Calculated properties

At the PBEsol ΔSCF on r2SCAN+rVV10 geometries level, a surface Hf atom (bonded to 7 O; 2.6 Å below the adsorbate-free surface's top heavy atom) beside intact adsorbed Ta(NMe2)5 on OH-terminated amorphous HfO2 (6.7 OH nm⁻²) (surface coverage 0.84 nm⁻²) (remark: its lab check passed, but had no case like this; one small patch, and a learned potential made the glass; a bond of the surface opens; less sure for a transition metal in a compound) shows a ΔBE(Hf 4f7/2) vs. the substrate peak of 0.46 eV.